tungsten (W) [Im-3m], boron in an interstitial position, most favorable B site, 6-fold coordinated by W, μ_B = μ(α-rhombohedral B); r2SCAN+rVV10 on rescaled r2SCAN geometries (remark: the same calculation in r2SCAN missed its lab check on heats of solution); solution energy E_sol excluding zero-point energy: 2.28 eV